DFT results

formula  case  functional  remark  result
hydroxylated α-cristobalite SiO2(101) (4.9 single silanols/nm²)  reaction Ru(tmm)(CO)3 → Ru(tmm)(CO)2* + CO (Ru(tmm)(CO)3 = tricarbonyl(trimethylenemethane)ruthenium) at a full inhibitor layer of (dimethylamino)trimethylsilane (bound by SiMe3(NMe2) + H* → SiC3H9* + C2H7N; 2.5 per nm²), less one molecule per cell,, supercell area 1.63 nm², p_gas = 10 Pa  transition-state theory on optB88-vdW//r2SCAN+rVV10  not checked against measurements; with estimated vibrations  log₁₀ of the net reaction rate per surface site (s⁻¹) at 150 °C, side reactions ignored -10.9; log₁₀ of the net reaction rate per surface site (s⁻¹) at 250 °C, side reactions ignored -8.8; log₁₀ of the net reaction rate per surface site (s⁻¹) at 350 °C, side reactions ignored -7.4
clean (100) surface of TiN  reaction MoCl5 → MoCl4* + Cl* at a full inhibitor layer of methanesulfonic acid (bound by MeSO3H → CH3SO3* + ½ H2; 5.6 per nm²), supercell area 1.78 nm², p_gas = 10 Pa  transition-state theory on r2SCAN+rVV10  not checked against measurements; from a constrained structure, not a true saddle; the adsorbed precursor is ionized, so this holds only at about one per cell; the final products' energy is unknown; with estimated vibrations  log₁₀ of the net reaction rate per surface site (s⁻¹) at 250 °C, side reactions ignored -38.3; log₁₀ of the net reaction rate per surface site (s⁻¹) at 400 °C, side reactions ignored -30.2; log₁₀ of the net reaction rate per surface site (s⁻¹) at 550 °C, side reactions ignored -25.1
monoclinic HfO2(001) after amination to coverages of 3.8 nm⁻² bridging NH2 and 3.8 nm⁻² bridging OH  reaction O-H* + MoCl5 → O-MoCl4* + HCl, supercell area 1.06 nm², p_gas = 10 Pa  transition-state theory on r2SCAN+rVV10  this method missed its lab check on sticking probabilities; the slab has a lower form; with estimated vibrations  decadic logarithm of the reverse reaction rate constant, k in s⁻¹, at 250 °C 10.9; decadic logarithm of the reaction probability per incident molecule at 250 °C 0.0
bare ruthenium(0001)  H2O adsorbed on a full inhibitor layer of methanesulfonic acid (bound by MeSO3H → CH3SO3* + ½ H2; 5.7 per nm²), 1.57 nm² supercell  r2SCAN+rVV10  this method missed its lab check on layers' densities and losses; the reference surface relaxed to a lower form  adsorption energy for molecular (undissociated) adsorption, negative if favorable -0.53 eV
bare tungsten(110)  reaction C7H18NSi* → CH2* + C6H16NSi* at a full inhibitor layer of (diethylamino)trimethylsilane (bound by SiMe3(NEt2) → SiC7H18N* + ½ H2; 2.0 per nm²), 1.48 nm² supercell  RPBE//r2SCAN+rVV10  r2SCAN+rVV10 missed its lab check on layers' densities and losses  activation energy -0.24 eV
bare Cu(111)  HfCl4 adsorbed on a full inhibitor layer of 1,3-diisopropylimidazol-2-ylidene (bound by IiPr → IiPr*; 1.3 per nm²), less one molecule per cell,, 1.48 nm² cell  r2SCAN+rVV10  -  minimum interatomic distance between Cl of the adsorbed molecule and Cu of the substrate surface 2.40 Å; minimum interatomic distance between Hf of the adsorbed molecule and Cu of the substrate surface 2.72 Å; Hf height of the precursor above the pristine layer's top heavy atom -2.2 Å; Bader net charge of the adsorbate -0.35 e